DFT results

Crystal & Symmetry & Method & net magnetization [μB/atom] \\
\hline
TiO2 & I4/mmm & r²SCAN & 0.00 \\
TeBr2Cl2 & C2/c & r2SCAN+rVV10 & 0.00 \\